Simulation summary

[ωB97X-D3(BJ)] intermediate of the gas-phase ligand exchange Al(N(CH3)2)3 + AlH3 → AlH(N(CH3)2)2 + AlH2(N(CH3)2), singlet, both breaking and forming bonds present: Al-N distance (bond that the reaction forms) = 1.94 Å, Al-N Mayer bond order (bond that the reaction forms) = 0.65
[ωB97X-D3(BJ)] the transition state of the gas-phase ligand exchange Si(CH3)3(N(CH3)2) + Al(CH3)3 → Si(CH3)4 + Al(N(CH3)2)(CH3)2, singlet path: Al-N distance (forming bond) = 1.91 Å, Al-N Mayer bond order (forming bond) = 0.64
[PBE0-D3(BJ)] gaseous Al(NH2)3 (remark: a structure keeps a stray imaginary mode): Al-N distance (centre to ligand) = 1.771 Å, intrinsic atomic orbital charge on the central Al = 1.31 e, Bader charge on the central Al = 2.46 e
[ωB97X-D3(BJ)] the transition state of the gas-phase ligand exchange SiH3N(CH3)2 + Al(CH3)3 → SiH3CH3 + Al(N(CH3)2)(CH3)2, singlet path: Al-N distance (forming bond) = 1.90 Å, Al-N Mayer bond order (forming bond) = 0.63
[ωB97X-D3(BJ)] protolysis reaction AlCl3(g) + HN(CH3)2(g) → Al(N(CH3)2)Cl2(g) + HCl(g): Al-N distance (new bond in the first product) = 1.75 Å, Al-N Mayer bond order (new bond in the first product) = 1.25, Hirshfeld charge on the Al in the first product = 0.55 e, H-Cl distance (new bond in the second product) = 1.28 Å, H-Cl Mayer bond order (new bond in the second product) = 0.99
[ωB97X-D3(BJ)] an intermediate of the gas-phase ligand exchange Ru(Me-amd)2(CO)2 + Al(CH3)3 → Ru(Me-amd)(CH3)(CO)2 + Al(Me-amd)(CH3)2, singlet, with both the old and the new bonds; Me-amd: N,N'-dimethylacetamidinate: Al-N distance (bond that the reaction forms) = 1.88 Å, Al-N Mayer bond order (bond that the reaction forms) = 0.82